Relaxed structures from a DFT study of Nb on Ta's site at the ⟨100⟩ edge dislocation in Ta (Im-3m)

They can include metastable forms and reference structures, such as a clean host or a free molecule. Learned potentials proposed many of the starting structures, and made any amorphous part.

The defect in the perfect supercell (NbTa251), relaxed in PBEsol with the first 46 atoms held:
252
Lattice="22.9729 0 0 11.4865 20.8855 0 0 0 9.2825" pbc="T T T"
Ta 11.487 2.321 0
Ta 11.487 6.962 0
Ta 6.564 9.283 0
Ta 9.846 9.283 0
Ta 13.127 9.283 0
Ta 18.05 11.603 0
Ta 21.332 11.603 0
Ta 24.614 11.603 0
Ta 22.973 13.924 0
Ta 22.973 18.565 0
Ta 11.487 0 2.321
Ta 11.487 4.641 2.321
Ta 9.846 6.962 2.321
Ta 13.127 6.962 2.321
Ta 8.205 9.283 2.321
Ta 11.487 9.283 2.321
Ta 14.768 9.283 2.321
Ta 19.691 11.603 2.321
Ta 22.973 11.603 2.321
Ta 26.255 11.603 2.321
Ta 21.332 13.924 2.321
Ta 24.614 13.924 2.321
Ta 22.973 16.244 2.321
Ta 11.487 2.321 4.641
Ta 11.487 6.962 4.641
Ta 6.564 9.283 4.641
Ta 9.846 9.283 4.641
Ta 13.127 9.283 4.641
Ta 18.05 11.603 4.641
Ta 21.332 11.603 4.641
Ta 24.614 11.603 4.641
Ta 22.973 13.924 4.641
Ta 22.973 18.565 4.641
Ta 11.487 0 6.962
Ta 11.487 4.641 6.962
Ta 9.846 6.962 6.962
Ta 13.127 6.962 6.962
Ta 8.205 9.283 6.962
Ta 11.487 9.283 6.962
Ta 14.768 9.283 6.962
Ta 19.691 11.603 6.962
Ta 22.973 11.603 6.962
Ta 26.255 11.603 6.962
Ta 21.332 13.924 6.962
Ta 24.614 13.924 6.962
Ta 22.973 16.244 6.962
Nb 0 0 0.001
Ta 3.297 0.001 0
Ta 6.564 0 0
Ta 9.845 0 0
Ta 13.128 0 0
Ta 16.41 0 0
Ta 19.676 0 0.001
Ta 1.635 2.313 0.001
Ta 4.924 2.322 0
Ta 8.206 2.321 0
Ta 14.768 2.321 0
Ta 18.05 2.323 0
Ta 21.338 2.312 0.001
Ta 3.28 4.638 0
Ta 6.564 4.641 0
Ta 9.846 4.641 0
Ta 13.128 4.641 0
Ta 16.409 4.641 0
Ta 19.693 4.639 0.001
Ta 22.973 4.638 0
Ta 4.923 6.962 0
Ta 8.205 6.962 0
Ta 14.768 6.962 0
Ta 18.05 6.962 0.001
Ta 21.332 6.961 0
Ta 24.614 6.961 0
Ta 16.409 9.282 0
Ta 19.691 9.282 0
Ta 22.973 9.283 0
Ta 26.255 9.282 0
Ta 8.205 11.604 0
Ta 11.487 11.603 0
Ta 14.769 11.603 0
Ta 27.896 11.604 0
Ta 9.846 13.925 0
Ta 13.127 13.925 0
Ta 16.409 13.924 0
Ta 19.691 13.924 0
Ta 26.255 13.924 0
Ta 29.537 13.925 0
Ta 11.487 16.248 0.001
Ta 14.767 16.247 0
Ta 18.05 16.245 0
Ta 21.332 16.244 0
Ta 24.614 16.244 0
Ta 27.896 16.245 0
Ta 31.179 16.248 0
Ta 13.121 18.575 0
Ta 16.41 18.563 0
Ta 19.692 18.565 0
Ta 26.254 18.565 0
Ta 29.536 18.563 0
Ta 32.825 18.573 0.001
Ta 1.635 0 2.314
Ta 4.924 0 2.323
Ta 8.206 0 2.321
Ta 14.768 0 2.321
Ta 18.05 0 2.323
Ta 21.337 0.001 2.314
Ta 3.279 2.319 2.319
Ta 6.564 2.321 2.321
Ta 9.846 2.321 2.321
Ta 13.128 2.321 2.321
Ta 16.41 2.321 2.321
Ta 19.694 2.319 2.32
Ta 22.973 2.332 2.332
Ta 4.922 4.641 2.321
Ta 8.205 4.641 2.321
Ta 14.769 4.641 2.321
Ta 18.051 4.641 2.321
Ta 21.331 4.644 2.32
Ta 24.615 4.644 2.32
Ta 6.564 6.962 2.321
Ta 16.409 6.962 2.321
Ta 19.691 6.962 2.321
Ta 22.973 6.962 2.321
Ta 26.255 6.962 2.321
Ta 18.05 9.283 2.321
Ta 21.332 9.282 2.321
Ta 24.614 9.282 2.321
Ta 27.896 9.283 2.321
Ta 6.564 11.603 2.321
Ta 9.846 11.604 2.32
Ta 13.128 11.604 2.32
Ta 16.409 11.603 2.321
Ta 8.204 13.924 2.321
Ta 11.486 13.925 2.321
Ta 14.769 13.924 2.32
Ta 18.05 13.924 2.321
Ta 27.896 13.924 2.321
Ta 9.844 16.242 2.32
Ta 13.129 16.242 2.32
Ta 16.409 16.245 2.32
Ta 19.691 16.244 2.321
Ta 26.255 16.245 2.321
Ta 29.538 16.245 2.321
Ta 11.486 18.554 2.332
Ta 14.766 18.567 2.319
Ta 18.05 18.565 2.32
Ta 21.332 18.565 2.321
Ta 24.614 18.565 2.321
Ta 27.896 18.565 2.321
Ta 31.18 18.567 2.32
Ta 0 0 4.642
Ta 3.278 0.001 4.641
Ta 6.564 0 4.641
Ta 9.846 0 4.642
Ta 13.128 0 4.641
Ta 16.41 0 4.641
Ta 19.695 0 4.642
Ta 1.644 2.32 4.642
Ta 4.922 2.32 4.641
Ta 8.204 2.321 4.641
Ta 14.77 2.321 4.641
Ta 18.052 2.32 4.642
Ta 21.329 2.321 4.642
Ta 3.282 4.641 4.641
Ta 6.564 4.641 4.641
Ta 9.846 4.641 4.641
Ta 13.128 4.641 4.641
Ta 16.41 4.641 4.642
Ta 19.692 4.641 4.642
Ta 22.973 4.642 4.641
Ta 4.923 6.961 4.641
Ta 8.205 6.962 4.641
Ta 14.768 6.962 4.641
Ta 18.05 6.961 4.642
Ta 21.332 6.964 4.641
Ta 24.614 6.963 4.641
Ta 16.409 9.283 4.642
Ta 19.691 9.283 4.641
Ta 22.973 9.283 4.641
Ta 26.255 9.283 4.641
Ta 8.205 11.603 4.641
Ta 11.487 11.603 4.641
Ta 14.768 11.603 4.641
Ta 27.896 11.603 4.642
Ta 9.845 13.923 4.641
Ta 13.128 13.923 4.641
Ta 16.409 13.925 4.641
Ta 19.691 13.924 4.641
Ta 26.255 13.924 4.641
Ta 29.537 13.925 4.641
Ta 11.487 16.244 4.642
Ta 14.768 16.245 4.641
Ta 18.05 16.245 4.641
Ta 21.332 16.245 4.641
Ta 24.614 16.244 4.641
Ta 27.896 16.245 4.641
Ta 31.178 16.245 4.642
Ta 13.13 18.566 4.642
Ta 16.408 18.566 4.641
Ta 19.69 18.565 4.641
Ta 26.256 18.565 4.641
Ta 29.538 18.566 4.642
Ta 32.816 18.566 4.642
Ta 1.635 0 6.97
Ta 4.924 0 6.96
Ta 8.206 0 6.962
Ta 14.768 0 6.962
Ta 18.05 0 6.96
Ta 21.338 0 6.97
Ta 3.28 2.319 6.963
Ta 6.564 2.321 6.962
Ta 9.846 2.321 6.962
Ta 13.128 2.321 6.962
Ta 16.41 2.321 6.962
Ta 19.694 2.319 6.964
Ta 22.973 2.332 6.951
Ta 4.922 4.641 6.962
Ta 8.205 4.641 6.962
Ta 14.769 4.642 6.962
Ta 18.051 4.641 6.963
Ta 21.331 4.644 6.963
Ta 24.616 4.644 6.963
Ta 6.564 6.962 6.962
Ta 16.409 6.962 6.962
Ta 19.691 6.962 6.962
Ta 22.973 6.962 6.961
Ta 26.255 6.962 6.962
Ta 18.05 9.283 6.962
Ta 21.332 9.282 6.962
Ta 24.614 9.282 6.962
Ta 27.896 9.283 6.962
Ta 6.564 11.603 6.962
Ta 9.846 11.604 6.962
Ta 13.127 11.604 6.962
Ta 16.409 11.603 6.962
Ta 8.204 13.924 6.962
Ta 11.487 13.925 6.961
Ta 14.769 13.924 6.962
Ta 18.05 13.924 6.962
Ta 27.896 13.924 6.962
Ta 9.844 16.242 6.963
Ta 13.129 16.242 6.963
Ta 16.409 16.245 6.962
Ta 19.691 16.245 6.962
Ta 26.255 16.244 6.962
Ta 29.538 16.245 6.962
Ta 11.487 18.554 6.952
Ta 14.766 18.567 6.964
Ta 18.05 18.566 6.962
Ta 21.332 18.565 6.962
Ta 24.614 18.564 6.962
Ta 27.896 18.566 6.962
Ta 31.18 18.567 6.964
